DFT results

We ran GGA-PBE on the (001) facet of ferrite (iron) (thickness t = 9.9 Å) and found that its surface energy σ is 2.5 J/m2. When Fe (bcc, Im-3m) is measured, the mean surface energy is 2.1 J/m².
We ran GGA-PBE on HfTiN in Cmmm and found that its heat of formation is -1.3 eV/atom.